HSE06 run on cubic Ca3Ir4Si4 (I-43m), r2SCAN structure finished: resistivity–mean free path product, constant-λ approximation = 30.9 ×10⁻¹⁶ Ω m²
PBEsol run on C15 YRh2, r2SCAN structure finished: resistivity–mean free path product, constant-λ approximation = 16.6 ×10⁻¹⁶ Ω m²
PBEsol run on orthorhombic scandium monogermanide (Cmcm) (remark: not checked against measurements) finished: (ρ₀λ)_a, constant mean free path = 48.5 ×10⁻¹⁶ Ω m², (ρ₀λ)_b, constant mean free path = 28.3 ×10⁻¹⁶ Ω m², (ρ₀λ)_c, constant mean free path = 7.24 ×10⁻¹⁶ Ω m², directionally averaged resistivity–mean free path product, constant-λ approximation = 15.5 ×10⁻¹⁶ Ω m²
r²SCAN run on LuOs2 (P63/mmc) (remark: not checked against measurements) finished: (ρ₀λ)_a, constant mean free path = 15.8 ×10⁻¹⁶ Ω m², (ρ₀λ)_c, constant mean free path = 6.37 ×10⁻¹⁶ Ω m², directionally averaged resistivity–mean free path product, constant-λ approximation = 10.6 ×10⁻¹⁶ Ω m²
r2SCAN + spin-orbit coupling run on orthorhombic Pt5Ga3 (Cmmm), r2SCAN structure, axes c < a < b (remark: the lattice has imaginary phonons at 295 K in one or more functionals) finished: (ρ₀λ)_a, constant mean free path = 10.2 ×10⁻¹⁶ Ω m², (ρ₀λ)_b, constant mean free path = 32.5 ×10⁻¹⁶ Ω m², (ρ₀λ)_c, constant mean free path = 13.4 ×10⁻¹⁶ Ω m², ratio λ/⟨σ⟩ of mean free path to direction-averaged conductivity (constant λ) = 14.8 ×10⁻¹⁶ Ω m²
PBEsol run on Al5W (P6322), r2SCAN structure finished: (ρ₀λ)_a, constant mean free path = 22.7 ×10⁻¹⁶ Ω m², (ρ₀λ)_c, constant mean free path = 29.8 ×10⁻¹⁶ Ω m², ratio λ/⟨σ⟩ of mean free path to direction-averaged conductivity (constant λ) = 24.7 ×10⁻¹⁶ Ω m²
r2SCAN + spin-orbit coupling run on cubic Li2MgIn (Fm-3m), r2SCAN structure finished: resistivity–mean free path product, constant-λ approximation = 11.8 ×10⁻¹⁶ Ω m²
HSE06 run on Nb5Ga4 (P63/mcm), r2SCAN structure finished: (ρ₀λ)_a, constant mean free path = 29.7 ×10⁻¹⁶ Ω m², (ρ₀λ)_c, constant mean free path = 24.1 ×10⁻¹⁶ Ω m², ratio λ/⟨σ⟩ of mean free path to direction-averaged conductivity (constant λ) = 27.6 ×10⁻¹⁶ Ω m²
r2SCAN + spin-orbit coupling run on cubic Mg3Ni2Ga (Fd-3m), r2SCAN structure finished: resistivity–mean free path product, constant-λ approximation = 15.1 ×10⁻¹⁶ Ω m²
HSE06 run on C14 Laves phase CsNa2 (P63/mmc), r2SCAN structure finished: (ρ₀λ)_a, constant mean free path = 34.3 ×10⁻¹⁶ Ω m², (ρ₀λ)_c, constant mean free path = 39.6 ×10⁻¹⁶ Ω m², ratio λ/⟨σ⟩ of mean free path to direction-averaged conductivity (constant λ) = 35.9 ×10⁻¹⁶ Ω m²
LAK run on orthorhombic elemental iodine (Immm), r2SCAN structure, axes a < b < c (remark: without dispersion, so weakly bound layers or chains may lie too far apart; the lattice has imaginary phonons at 295 K in one or more functionals) finished: (ρ₀λ)_a, constant mean free path = 7.69 ×10⁻¹⁶ Ω m², (ρ₀λ)_b, constant mean free path = 20.7 ×10⁻¹⁶ Ω m², (ρ₀λ)_c, constant mean free path = 2770 ×10⁻¹⁶ Ω m², ratio λ/⟨σ⟩ of mean free path to direction-averaged conductivity (constant λ) = 16.8 ×10⁻¹⁶ Ω m²
r2SCAN + spin-orbit coupling run on orthorhombic Sc3OsC4 (Immm), r2SCAN structure, axes a < b < c finished: (ρ₀λ)_a, constant mean free path = 28.1 ×10⁻¹⁶ Ω m², (ρ₀λ)_b, constant mean free path = 9.39 ×10⁻¹⁶ Ω m², (ρ₀λ)_c, constant mean free path = 53.4 ×10⁻¹⁶ Ω m², ratio λ/⟨σ⟩ of mean free path to direction-averaged conductivity (constant λ) = 18.7 ×10⁻¹⁶ Ω m²
HSE06 run on alpha-tungsten monoboride, r2SCAN structure finished: (ρ₀λ)_a, constant mean free path = 9.31 ×10⁻¹⁶ Ω m², (ρ₀λ)_c, constant mean free path = 15.1 ×10⁻¹⁶ Ω m², ratio λ/⟨σ⟩ of mean free path to direction-averaged conductivity (constant λ) = 10.7 ×10⁻¹⁶ Ω m²
HSE06 run on CsCl-type ScCu (remark: not checked against measurements) finished: resistivity–mean free path product, constant-λ approximation = 9.00 ×10⁻¹⁶ Ω m²
HSE06 run on cubic Li2AuSn (F-43m), r2SCAN structure finished: resistivity–mean free path product, constant-λ approximation = 11.9 ×10⁻¹⁶ Ω m²
r²SCAN run on rhombohedral Lu3Pd4 (R-3), r2SCAN structure finished: (ρ₀λ)_a, constant mean free path = 22.2 ×10⁻¹⁶ Ω m², (ρ₀λ)_c, constant mean free path = 22.7 ×10⁻¹⁶ Ω m², ratio λ/⟨σ⟩ of mean free path to direction-averaged conductivity (constant λ) = 22.4 ×10⁻¹⁶ Ω m²